Formula	Case	Method	Remark	Result
amorphous InGaO_x (In/Ga = 1/2)	O atom (bonded to 1 In and 3 Ga; to 1 In and 2 Ga without the defect; 2.38 Å from the defect) at an O vacancy holding one H (charge -1; as H on metal; the missing O was bonded to 4 Ga; nearest metals Ga at 1.7 Å, Ga at 2.0 Å, Ga at 2.2 Å, Ga at 2.2 Å and Ga at 3.3 Å)	DFT (r2SCAN)	not checked against measurements; a learned potential made the glass; it may ionize in a larger cell; metals trap two of the electrons, and in HSE06 such forms are almost never as stable as charge +1; without the cell's charged background, about 0.2 eV higher per unit of positive charge; with the core hole its sign may differ	initial-state ΔBE(O 1s) vs. the O mean in the defect-free film 0.35 eV; defect-induced initial-state shift in the O 1s binding energy of the same atom 0.32 eV
amorphous In-Ga-Zn oxide (In:Ga:Zn = 4:1:1)	O atom (bonded to 1 In, 1 Ga and 2 Zn; 3.08 Å from the defect) at an O vacancy holding one H (charge -1; as H on metal; the missing O was bonded to 4 In; nearest metals Ga at 1.7 Å, In at 1.7 Å, In at 1.8 Å, In at 3.2 Å and Zn at 3.6 Å)	DFT (r2SCAN)	not checked against measurements; a learned potential made the glass; it may ionize in a larger cell; metals trap two of the electrons, and in HSE06 such forms are almost never as stable as charge +1; without the cell's charged background, about 0.2 eV higher per unit of positive charge; with the core hole its sign may differ	initial-state ΔBE(O 1s) vs. the O mean in the defect-free film 0.04 eV; defect-induced initial-state shift in the O 1s binding energy of the same atom 0.08 eV
amorphous InGaO_x (In/Ga = 1/1)	O atom (bonded to 4 In; 2.76 Å from the defect) at an O vacancy (charge +2; the missing O was bonded to 3 In; nearest metals In at 1.9 Å, In at 2.3 Å, In at 2.4 Å, In at 3.1 Å and Ga at 3.2 Å)	DFT (r2SCAN)	not checked against measurements; a learned potential made the glass; without the cell's charged background, about 0.2 eV higher per unit of positive charge; with the core hole its sign may differ	initial-state ΔBE(O 1s) vs. the O mean in the defect-free film 0.48 eV; defect-induced initial-state shift in the O 1s binding energy of the same atom 0.42 eV
reduced-density amorphous InGaZnO4 (ρ = 5.24 g cm⁻³)	O atom (neighbours Ga at 1.83 Å (which has 4 O), Zn at 1.91 Å (3 O), In at 2.14 Å (6 O)), defect-free, quenched sample 3	DFT (r2SCAN)	not checked against measurements; a learned potential made the glass	initial-state ΔBE(O 1s) vs. the O mean in the defect-free film 0.03 eV
amorphous InGaO_x (In/Ga = 3/1)	O atom (bonded to 2 In and 2 Ga; 2.90 Å from the defect) at an O vacancy holding one H (charge +1; as H on metal; the missing O was bonded to 2 In and 1 Ga; nearest metals Ga at 1.8 Å, In at 2.6 Å, In at 2.6 Å, Ga at 2.9 Å and In at 3.6 Å)	DFT (r2SCAN)	not checked against measurements; a learned potential made the glass; without the cell's charged background, about 0.2 eV higher per unit of positive charge; with the core hole its sign may differ	initial-state ΔBE(O 1s) vs. the O mean in the defect-free film 0.47 eV; defect-induced initial-state shift in the O 1s binding energy of the same atom 0.05 eV
amorphous In-Zn oxide (In:Zn = 1:1)	O atom (bonded to 3 Zn; to 1 In and 3 Zn without the defect; 3.03 Å from the defect) at an O vacancy (charge 0; the missing O was bonded to 3 In and 1 Zn; nearest metals Zn at 1.8 Å, In at 2.0 Å, In at 2.5 Å, In at 2.7 Å and Zn at 2.8 Å)	DFT (r2SCAN)	not checked against measurements; a learned potential made the glass; with the core hole its sign may differ	initial-state ΔBE(O 1s) vs. the O mean in the defect-free film -0.04 eV; defect-induced initial-state shift in the O 1s binding energy of the same atom -0.28 eV
amorphous phase of In-Ga-Zn-O with 1:1:2 cation stoichiometry	O atom (bonded to 1 In and 2 Ga; 2.95 Å from the defect) at interstitial H (charge +1; as a hydroxyl; nearest metals Zn at 2.6 Å, In at 2.6 Å, In at 2.8 Å, Zn at 2.8 Å and Ga at 3.0 Å)	DFT (r2SCAN)	not checked against measurements; a learned potential made the glass; without the cell's charged background, about 0.2 eV higher per unit of positive charge; with the core hole its sign may differ	initial-state ΔBE(O 1s) vs. the O mean in the defect-free film -0.02 eV; defect-induced initial-state shift in the O 1s binding energy of the same atom -0.20 eV
amorphous phase of In-Ga-Zn-O with 2:2:1 cation stoichiometry	O atom (bonded to 2 In, 1 Ga and 1 Zn; 2.77 Å from the defect) at interstitial H (charge -1; as H on metal; nearest metals In at 1.9 Å, In at 2.0 Å, In at 2.8 Å, In at 3.1 Å and In at 3.4 Å)	DFT (r2SCAN)	not checked against measurements; a learned potential made the glass; usually not the lowest form at this charge; without the cell's charged background, about 0.2 eV higher per unit of positive charge; with the core hole its sign may differ	initial-state ΔBE(O 1s) vs. the O mean in the defect-free film -0.06 eV; defect-induced initial-state shift in the O 1s binding energy of the same atom -0.03 eV
amorphous phase of In-Ga-Zn-O with 2:1:2 cation stoichiometry	O atom (bonded to 3 In; 3.22 Å from the defect) at an O vacancy (charge 0; the missing O was bonded to 1 In and 2 Ga; nearest metals Ga at 1.2 Å, In at 1.9 Å, Ga at 2.1 Å, Ga at 3.3 Å and Zn at 3.4 Å)	DFT (r2SCAN)	not checked against measurements; a learned potential made the glass; it may ionize in a larger cell; with the core hole its sign may differ	initial-state ΔBE(O 1s) vs. the O mean in the defect-free film -0.70 eV; defect-induced initial-state shift in the O 1s binding energy of the same atom -0.13 eV
amorphous In-Ga-Zn oxide (In:Ga:Zn = 1:2:1)	O atom (bonded to 1 In and 2 Ga; 3.67 Å from the defect) at an O vacancy (charge +2; the missing O was bonded to 1 Ga and 3 Zn; nearest metals Zn at 2.2 Å, Zn at 2.4 Å, Ga at 2.7 Å, Zn at 2.9 Å and In at 3.5 Å)	DFT (r2SCAN)	not checked against measurements; a learned potential made the glass; without the cell's charged background, about 0.2 eV higher per unit of positive charge; with the core hole its sign may differ	initial-state ΔBE(O 1s) vs. the O mean in the defect-free film -0.94 eV; defect-induced initial-state shift in the O 1s binding energy of the same atom -0.10 eV
amorphous In-Ga-Zn oxide (In:Ga:Zn = 1:4:1)	O atom (bonded to 2 Ga and 1 Zn; 2.45 Å from the defect) at an O vacancy (charge 0; the missing O was bonded to 3 Ga; nearest metals Ga at 1.4 Å, Ga at 1.6 Å, Ga at 2.1 Å, Ga at 2.8 Å and Ga at 3.4 Å)	DFT (r2SCAN)	not checked against measurements; a learned potential made the glass; with the core hole its sign may differ	initial-state ΔBE(O 1s) vs. the O mean in the defect-free film -0.54 eV; defect-induced initial-state shift in the O 1s binding energy of the same atom 0.13 eV
amorphous InZnO_x (In/Zn = 1/2)	O atom (bonded to 2 In and 2 Zn; 3.70 Å from the defect) at an O vacancy (charge 0; the missing O was bonded to 1 In and 3 Zn; nearest metals In at 1.9 Å, Zn at 2.0 Å, Zn at 2.5 Å, Zn at 2.6 Å and Zn at 3.3 Å)	DFT (r2SCAN)	not checked against measurements; a learned potential made the glass; the structure isn't a minimum in HSE06; includes a lasting rearrangement of the glass; with the core hole its sign may differ	initial-state ΔBE(O 1s) vs. the O mean in the defect-free film 0.19 eV; defect-induced initial-state shift in the O 1s binding energy of the same atom 0.15 eV